YbPd2Si [Pnma], (010) surface, 10.3 Å film; optPBE-vdW (remark: doubtful: it includes the strain energy of another functional's geometry); surface energy 1.43 J/m2
BeZnSe$_{2}$ [Pmn2$_{1}$, #31], (010) surface, 7.6 Å film; r2SCAN; surface energy 0.47 J/m2
rhombohedral Ni$_{3}$Se$_{2}$, (10$\bar{1}$0) surface, 8.6 Å film; MACE-MPA-0 (machine-learned potential); surface energy 0.85 J/m2
CoTi$_{2}$Se$_{4}$ [C2/m, #12], (001) surface, 10.7 Å film; SevenNet-0 (machine-learned potential); surface energy 0.88 J/m2
In$_{3}$Se$_{2}$S$_{2}$ [C2/m, #12], (110) surface, 14.8 Å film; HSE06 (remark: doubtful: it includes the strain energy of another functional's geometry); surface energy 0.21 J/m2
CaLaPd4Ga2 [P-6m2], (11-20) surface, 10.9 Å film; r2SCAN+SOC (remark: doubtful: it includes the strain energy of another functional's geometry); surface energy 1.13 J/m2
Mg$_{3}$Y$_{3}$PtSi$_{2}$ [P$\bar{6}$2m, #189], (10$\bar{1}$0) surface, 6.2 Å film; SCAN+rVV10 (remark: doubtful: it includes the strain energy of another functional's geometry); surface energy 1.51 J/m2
Sn2NiF6 [P-3], (10-10) surface, 20.3 Å film; PBEsol; surface energy 0.19 J/m2
Mg$_{2}$Ga$_{2}$Al$_{3}$ [C2/m, #12], (100) surface, 9.4 Å film; r2SCAN; surface energy 0.74 J/m2
La$_{2}$Ag$_{2}$O$_{5}$ [C2/m, #12], (100) surface, 6.1 Å film; r2SCAN+D3(BJ); surface energy 0.87 J/m2
TiTa$_{2}$NbMo$_{4}$ [R$\bar{3}$m, #166], (11$\bar{2}$0) surface, 11.3 Å film; HSE12 (remark: doubtful: it includes the strain energy of another functional's geometry); surface energy 2.79 J/m2
Sc$_{4}$Zr$_{5}$ [I4/mmm, #139], (100) surface, 9.5 Å film; r2SCAN+D3(BJ)+SOC (remark: doubtful: it includes the strain energy of another functional's geometry); surface energy 1.87 J/m2
IrRhZnAl [F$\bar{4}$3m, #216], (110) surface, 6.3 Å film; PET-OMAD-S (machine-learned potential); surface energy 2.10 J/m2
Nb$_{4}$V$_{2}$Mo$_{3}$ [P$\bar{3}$m1, #164], (0001) surface, 16.3 Å film; r2SCAN; surface energy 3.01 J/m2
Y$_{8}$IrZn$_{2}$ [C2/m, #12], (110) surface, 9.6 Å film; HSE12s (remark: doubtful: it includes the strain energy of another functional's geometry); surface energy 1.01 J/m2
La4RuIr [Cmmm], (100) surface, 18.8 Å film; HISS+SOC (remark: doubtful: it includes the strain energy of another functional's geometry); surface energy 0.68 J/m2
Mg$_{2}$Pd$_{4}$Sn$_{3}$ [C2/m, #12], (110) surface, 7.8 Å film; SevenNet-l3i5 (machine-learned potential); surface energy 0.69 J/m2
Rh4Pt5Zn [P4/mmm], (110) surface, 7.7 Å film; LDA (remark: doubtful: it includes the strain energy of another functional's geometry); surface energy 2.59 J/m2
Ir$_{5}$Pt [Cmmm, #65], (010) surface, 5.8 Å film; HSEsol (remark: doubtful: it includes the strain energy of another functional's geometry); surface energy 3.81 J/m2
TlSe-type In$_{0.5}$Ga$_{0.5}$Te, (100) surface, 16.5 Å film; PET-OMat-S (machine-learned potential); surface energy 0.11 J/m2
Ti$_{3}$Nb [Amm2, #38], (010) surface, 6.3 Å film; PBEsol; surface energy 2.07 J/m2
YbB$_{6}$ [Pm$\bar{3}$m, #221], (110) surface, 14.5 Å film; HSE06 (remark: doubtful: it includes the strain energy of another functional's geometry); surface energy 3.36 J/m2
YbHgSn [P6$_{3}$mc, #186], (11$\bar{2}$0) surface, 7.2 Å film; HSE06 (remark: doubtful: it includes the strain energy of another functional's geometry); surface energy 0.75 J/m2
LaAgAl$_{4}$Ge$_{2}$ [R$\bar{3}$m, #166], (10$\bar{1}$0) surface, 6.1 Å film; HSE06 (remark: doubtful: it includes the strain energy of another functional's geometry); surface energy 1.14 J/m2